Simulation summary

Formula	Space group	System	experimental value	Method	Remark	Result
orthorhombic Mg4STe3	Pmn2_1	Sb_{Mg} defect (site 3 of 3), 1 in 16	-	PBEsol	-	net spin moment of the cell 1 μB; largest spin moment on one atom 0.335 μB
Cu2CdGeS3Se	Cm	-	-	PBEsol	without LO-TO splitting	highest zone-center phonon frequency 359 cm-1
tetragonal Ni-Au-In compound NiAuIn4	P4/mmm	(101) slab, 3.7 Å film	-	r2SCAN+rVV10	-	density of states within about 0.2 eV of the Fermi level 0.646 states/eV per atom
tetragonal Sr2CaInN (strontium calcium indium nitride)	P4/mmm	Hf_{Sr} defect, 1 in 12	-	HSE06	-	density of states within about 0.4 eV of the Fermi level 0.512 states/eV per atom
monoclinic Ga8Ge (gallium germanide)	C2/m	Li_{Ga} defect (next to 8 Ga and 1 Ge), 1 in 24	-	PBEsol	doubtful	substitution energy -0.44 eV
Ti5Si3	P63/mcm	Sn substituting for Si, 1 in 12	-	PBEsol	-	density of states within about 0.4 eV of the Fermi level 0.722 states/eV per atom
tetragonal CsClF	I4/mmm	(110) slab, 9.0 Å film	-	HISS	-	ionization energy 7.85 eV
thortveitite-type In2Ge2O7	C2/m	Si substituting for Ge, 25% Si	undoped In2Ge2O7 (C2/m): band gap = 4.43 eV	evGW0@PBEsol	-	theoretical widest gap near the Fermi level 4.376 eV; theoretical gap between filled and empty levels 4.376 eV
Zr4NbN5	R-3m	neutral H interstitial, 30-atom cell, from the pure elements	-	SevenNet-l3i5 (machine-learned potential)	-	formation energy 1.19 eV
cubic Ir-Cu compound IrCu7	Fm-3m	neutral Cu_{Ir} defect, 32-atom cell	-	SOGGA	-	density of states within about 0.4 eV of the Fermi level 0.444 states/eV per atom
monoclinic hafnium oxide	P2_1/c	Mg_{Hf} defect, 1 in 8	undoped HfO2 (monoclinic, P21/c): band gap = 6.0 eV (approximate)	r2SCAN+D3(BJ)	-	theoretical widest gap near the Fermi level 3.950 eV; theoretical gap between filled and empty levels 0.558 eV
triclinic Pd-Sn compound Pd13Sn2	P-1	-	-	PET-OMat-S (machine-learned potential)	-	lowest optical phonon at the zone centre (negative if imaginary) 71.11 cm⁻¹
CdHg2ZnTe4	P-42m	Ga substituting for Zn, 1 in 4	-	SOGGA11	doubtful	substitution energy 0.87 eV
Sb4SeTe5	P2/m	-	-	r2SCAN+D3(BJ)	-	mean spacing of the layers 10.27 Å
hexagonal Zr5RuSb3 (zirconium ruthenium antimonide)	P6_3/mcm	neutral V_{Sb} defect, 36-atom cell	-	r2SCAN	-	mean outward shift of the defect site's first shell of neighbours -0.022 Å; largest shift of a host atom 0.226 Å
tetragonal Rh-Pt-Zn compound RhPt2Zn	I4/mmm	(100) slab, 3.8 Å film	-	HSEsol	-	density of states within about 0.2 eV of the Fermi level 0.431 states/eV per atom; spin polarisation near the Fermi level -30.91 %; largest spin moment on one atom 0.811 μB